fluorinated bixbyite In2O3(111) surface (10.1 F/nm²), surface In atom (bonded to 3 O and 3 F; 1.9 Å below the surface's top heavy atom; one of 3 alike) by r2SCAN ΔSCF on r2SCAN+rVV10 geometries (remark: its lab check passed, but had no case like this; one of several forms of this termination) → core-level In 3d5/2 binding-energy shift (relative to the substrate's own line) 0.79 eV, initial-state part of the In 3d5/2 shift (relative to the substrate's own line) 0.46 eV, final-state (screening) part of the In 3d5/2 shift (relative to the substrate's own line) 0.33 eV
clean InP(110), surface In atom (bonded to 3 P, and to S of the adsorbate; 0.4 Å below the adsorbate-free surface's top heavy atom) beside intact adsorbed EtSH, adsorbed at an areal density of 0.68/nm² by HSE06 ΔSCF on r2SCAN+rVV10 geometries (remark: its lab check passed, but had no case like this) → core-level In 3d5/2 binding-energy shift (relative to the substrate's own line) 0.10 eV
bare amorphous InGaZnO4, surface In atom (bonded to 4 O, and to F of the adsorbate; 1.2 Å below the adsorbate-free surface's top heavy atom) beside reacted ClF3 (split into ClF2 (on In and O) and F (on Zn)), coverage 0.86 per nm² by PBEsol ΔSCF on r2SCAN+rVV10 geometries (remark: its lab check passed, but had no case like this; one small patch, and a learned potential made the glass; other products may be lower) → core-level In 3d5/2 binding-energy shift (relative to the substrate's own line) 0.75 eV